At the r²SCAN level, La3ScIn2 (Ibam) shows an electrons per atom (filled shells, La 5d) of 2.1, a band centre from the Fermi level (filled shells, La 5d) of -1.22 eV, an electrons per atom (filled shells, La 4f) of 0.1, a band centre from the Fermi level (filled shells, La 4f) of -0.75 eV, an electrons per atom (filled shells, Sc 3d) of 1.6 and a band centre from the Fermi level (filled shells, Sc 3d) of -0.93 eV.

At the r2SCAN+rVV10 level, K4OBrCl (Cmcm) shows an electrons per atom (filled shells, Cl 3p) of 5.8 and a band centre from the valence band top (filled shells, Cl 3p) of -4.25 eV.

At the r²SCAN level, Ba6La2Al4O15 (P2/c) shows an electrons per atom (filled shells, Ba 5p) of 5.9, a band centre from the valence band top (filled shells, Ba 5p) of -10.62 eV, an electrons per atom (filled shells, La 5d) of 1.3, a band centre from the valence band top (filled shells, La 5d) of -2.14 eV, an electrons per atom (filled shells, La 4f) of 0.3 and a band centre from the valence band top (filled shells, La 4f) of -1.16 eV.

At the r2SCAN+U+rVV10 level, TiGe2F8 (C2/m) shows an electrons per atom (filled shells, Ti 3d) of 1.7, a band centre from the valence band top (filled shells, Ti 3d) of -5.00 eV, an electrons per atom (filled shells, Ge 4s) of 1.7, a band centre from the valence band top (filled shells, Ge 4s) of -3.60 eV, an electrons per atom (filled shells, Ge 4p) of 0.9 and a band centre from the valence band top (filled shells, Ge 4p) of -3.71 eV.